Calculated properties

Task: estimate the HISS result for ZrSn3S7Se in Pm.
Answer: conduction-band effective mass 0.49 m_e

Q: What does r2SCAN give for Cu₂ThBa₂Se₅ in C2/m, #12?
A: The conduction-band effective mass is 0.53 m_e.

Task: estimate the PBEsol result for CrSc₂H₆ in Fm3̄m, #225.
Answer: conduction-band effective mass 0.57 m_e

Task: estimate the optB86b-vdW result for InSb₃S₂Te₄ in P1, #1 (remark: doubtful: the gap is so narrow that the bands may be inverted).
Answer: conduction-band effective mass 0.28 m_e

Task: estimate the vdW-DF2 result for Ca₂KCsSb₂ in P4mm, #99.
Answer: conduction-band effective mass 0.21 m_e

Task: estimate the PBEsol result for CuAlSSe in Ama2 (remark: doubtful: the gap is so narrow that the bands may be inverted).
Answer: conduction-band effective mass 0.15 m_e

Task: estimate the HSEsol result for ReMoS₄ in Pm, #6.
Answer: conduction-band effective mass 1.11 m_e

Q: What does HISS give for Ga₂SiSe in I4̄2d, #122?
A: The conduction-band effective mass is 0.20 m_e.

Q: What does LAK give for Mg₃SrBa₄Si₄ in Pm, #6?
A: The conduction-band effective mass is 0.36 m_e.

Task: estimate the PBEsol result for Sc5GaN6 in C2/m (remark: doubtful).
Answer: conduction-band effective mass 0.27 m_e

Task: estimate the HSE06+D3(BJ) result for a two-dimensional crystal of RhTeCl in C2/m, #12 (1 layer).
Answer: conduction-band effective mass 0.42 m_e

Q: What does HSE12s give for TlSbF6 in C2/m (remark: doubtful)?
A: The conduction-band effective mass is 0.90 m_e.

Task: estimate the vdW-DF-C09 result for AgBSe₂ in I4̄2d, #122.
Answer: conduction-band effective mass 0.15 m_e

Task: estimate the r2SCAN+rVV10 result for Ge₂BiSb₃Te₈ in Pm, #6.
Answer: conduction-band effective mass 0.18 m_e

Task: estimate the r2SCAN result for RbLiCdTe2 in I-4m2.
Answer: conduction-band effective mass 0.19 m_e

Q: What does r2SCAN give for SnAg₄Mg₂GeSe₈ in C2, #5?
A: The conduction-band effective mass is 0.13 m_e.

Task: estimate the rVV10 result for BiNO₄ in Aem2, #39.
Answer: conduction-band effective mass 0.85 m_e

Task: estimate the LAK result for K2AuBr5 in I4mm (remark: doubtful).
Answer: conduction-band effective mass 0.63 m_e

Task: estimate the LDA result for Sn₃SiAs₄S₄ in P1, #1 (remark: doubtful).
Answer: conduction-band effective mass 0.24 m_e

Task: estimate the r2SCAN+D3(BJ) result for double perovskite NbAlCa₂O₆.
Answer: conduction-band effective mass 1.46 m_e

Q: What does MS1 give for Cs2MgBr2Cl2 in I4/mmm?
A: The conduction-band effective mass is 0.42 m_e.

Q: What does HSE06+D3 give for CrS2 in R3m?
A: The conduction-band effective mass is 0.99 m_e.

Task: estimate the r2SCAN result for Bi₃Ra₂SbO₁₂ in C2, #5.
Answer: conduction-band effective mass 0.44 m_e

Task: estimate the rVV10 result for a sheet of PbGeI4 in C2/m (4 layers).
Answer: conduction-band effective mass 0.23 m_e

Q: What does WC give for Mg2Sn2GeO8 in C2?
A: The conduction-band effective mass is 0.28 m_e.

Task: estimate the r2SCAN+D4 result for AlInBP₃ in P3m1, #156.
Answer: conduction-band effective mass 0.22 m_e

Task: estimate the r2SCAN result for Zn₄Mg₄TeSSe₆ in Cm, #8.
Answer: conduction-band effective mass 0.18 m_e

Q: What does LDA give for a two-dimensional crystal of Sn₃S₄Se₂ in R3, #146 (1 layer)?
A: The conduction-band effective mass is 0.33 m_e.

Task: estimate the LDA result for HgAg₂GeTeS₃ in P1, #1.
Answer: conduction-band effective mass 0.08 m_e

Q: What does r2SCAN give for a two-dimensional crystal of PdP₂S₆ in C2, #5 (2 layers) (remark: doubtful)?
A: The conduction-band effective mass is 0.73 m_e.

Task: estimate the LDA result for strontium zincate in P3₁21, #152.
Answer: conduction-band effective mass 0.35 m_e

Task: estimate the GFN1-xTB (tight binding) result for B₃PN₂ in Cmcm, #63.
Answer: conduction-band effective mass 0.56 m_e